Calculated properties

(110)-oriented LaSc2Al3 surface (P4/mmm, #123), 12.2-Å-thick slab
functional: r²SCAN+SOC
computed band gap: 0.00 eV

PbGeN6Br2 (Pm, #6)
functional: r²SCAN
computed band gap: 2.62 eV

(001)-oriented BaCuBSe3 surface (C2/m, #12), 7.1-Å-thick slab
functional: r²SCAN
computed band gap: 1.24 eV

(100)-oriented WRh3 surface (I4/mmm, #139), 9.5-Å-thick slab
functional: r²SCAN
computed band gap: 0.00 eV

(110)-oriented RuIr2NiAl4 surface (P4mm, #99), 10.5-Å-thick slab
functional: HSE06
computed band gap: 0.00 eV

(001)-oriented ScSe2 surface (C2/m, #12), 15.7-Å-thick slab
functional: r²SCAN
computed band gap: 0.96 eV

Rb2PtH6 (Fm-3m), (110) surface, 6.0 Å film
functional: PBEsol
computed band gap: 4.13 eV

(100)-oriented α-USi2 surface, 3.8-Å-thick slab
functional: BEEF-vdW
computed band gap: 0.00 eV

Ta2W3 (Fmmm, #69)
functional: HSE06
computed band gap: 0.00 eV

(110)-oriented NbRhAl2 surface (P4/mmm, #123), 8.3-Å-thick slab
functional: HSE06
computed band gap: 0.00 eV

MgAlGaHfO6 (R3)
functional: mBJ
computed band gap: 6.66 eV

Sc2Se3 (Fddd, #70)
functional: r²SCAN
computed band gap: 0.99 eV
measured: band gap 2.13 eV

GdRu2B2 (Fddd, #70)
functional: HSE06
computed band gap: 0.00 eV

(001)-oriented PtPd8 surface (I4/mmm, #139), 5.8-Å-thick slab
functional: HSE06
computed band gap: 0.00 eV

NiPt2I9 (P321, #150)
functional: PBEsol
computed band gap: 0.00 eV

LuSeO3F (P21/m), (010) surface, 10.3 Å film
functional: HISS
computed band gap: 6.01 eV

(110)-oriented Ag2SiAs2 surface (I-42d, #122), 7.2-Å-thick slab
functional: sX-LDA
computed band gap: 1.28 eV

Ge3Si3C2 (Pm)
functional: PBEsol
computed band gap: 0.00 eV

(11-20)-oriented ordered In0.25Al0.75P0.25As0.75 surface (P3m1, #156), 4.0-Å-thick slab
functional: HISS
computed band gap: 2.91 eV

Hf2ZrSSe5 (Cm)
functional: r²SCAN+D3(BJ)
computed band gap: 0.78 eV

(010)-oriented CuIn2Se3Cl surface (Cm, #8), 6.1-Å-thick slab
functional: HSE06
computed band gap: 1.83 eV

(110)-oriented RbScO2 surface (I-42d, #122), 8.4-Å-thick slab
functional: HISS
computed band gap: 4.52 eV

W3Cr2 (P4/mmm), (110) surface, 8.6 Å film
functional: HSEsol
computed band gap: 0.00 eV

(010)-oriented CsBC2F8 surface (P21/m, #11), 7.5-Å-thick slab
functional: HSE06
computed band gap: 7.64 eV